{"compound": "LiScMg2B8", "space_group": "P6/mmm, hexagonal", "method": "r2SCAN", "net magnetic moment [μB per atom]": 0.00}
{"compound": "MgFeScO4", "space_group": "R3m, rhombohedral", "method": "r²SCAN+U", "net magnetic moment [μB per atom]": 0.00}
{"compound": "Sr3ScRhO6", "space_group": "R-3c, rhombohedral", "method": "r2SCAN", "net magnetic moment [μB per atom]": 0.00}
{"compound": "rock salt CaO", "method": "HSE06", "net magnetic moment [μB per atom]": 0.00}
{"compound": "FeCo2B3", "space_group": "Cmcm", "method": "r2SCAN", "remark": "the magnetic order is undecided", "net magnetic moment [μB per atom]": 0.00}
{"compound": "Ba3ScGe", "space_group": "P4/nmm, tetragonal", "method": "r2SCAN", "net magnetic moment [μB per atom]": 0.00}
{"compound": "IrAlSi", "space_group": "Cmce, orthorhombic", "method": "r2SCAN", "net magnetic moment [μB per atom]": 0.00}
{"compound": "Bi2GaO6", "space_group": "P4_2/mnm, tetragonal", "method": "r2SCAN", "net magnetic moment [μB per atom]": 0.00}
{"compound": "GdFeCoNi3", "space_group": "Amm2, orthorhombic", "method": "r2SCAN", "net magnetic moment [μB per atom]": 0.26}
{"compound": "rutile (TiO2)", "method": "r²SCANh", "net magnetic moment [μB per atom]": 0.00}
{"compound": "CaMg8Ag4", "space_group": "I4/mmm, tetragonal", "method": "r2SCAN", "net magnetic moment [μB per atom]": 0.00}
{"compound": "Pt2TiO6", "space_group": "Pnn2", "method": "r2SCAN", "net magnetic moment [μB per atom]": 0.00}
{"compound": "Rb2WO2F4", "space_group": "Ama2", "method": "r2SCAN", "net magnetic moment [μB per atom]": 0.00}
{"compound": "MgRuPdSb", "space_group": "P4/nmm", "method": "r2SCAN", "net magnetic moment [μB per atom]": 0.00}
{"compound": "CsAu9Ga16", "space_group": "P4/mmm", "method": "r²SCAN+rVV10", "net magnetic moment [μB per atom]": 0.00}
{"compound": "CuBeSi3As5", "space_group": "P1, triclinic", "method": "r2SCAN", "net magnetic moment [μB per atom]": 0.00}